Compound	Space group	System	Theory	Remark	Result
CsCl-type ruthenium aluminide	-	tantalum-on-ruthenium substitution (Ta_Ru), on 1 of 16 sublattice sites	PBEsol	-	density of states within about 0.4 eV of the Fermi level 0.607 states/eV per atom
CaPd2Au4	I4/mmm, no. 139	(101) face, d_slab = 8.4 Å	PBEsol	-	surface energy 1.30 J/m2
Bi3GaO6	P2_1/c, no. 14	(001) face, d_slab = 4.1 Å	LDA	doubtful: the cell's symmetry or starting geometry may have kept it from a lower structure	ionization potential 4.72 eV
ZrHgS2	C2/c, no. 15	-	LDA	doubtful: it includes the strain energy of another functional's geometry	formation energy -1.19 eV/atom
Co5NiCu	R3m, no. 160	-	r²SCAN+rVV10	-	density of states within about 0.2 eV of the Fermi level 0.804 states/eV per atom; spin polarisation near the Fermi level -67.30 %; largest spin moment on one atom 1.953 μB
TiWNiCu	P4mm	-	WC	-	largest spin moment on one atom 0.000 μB
Ba3Cr2S6	R-3c	Sb substituting for S, 1 in 24	r²SCAN+rVV10	not the ground state	substitution energy 3.31 eV
Sc4Ir3	R-3m, no. 166	(0001) face, d_slab = 7.3 Å	HSE06	-	density of states within about 0.2 eV of the Fermi level 0.521 states/eV per atom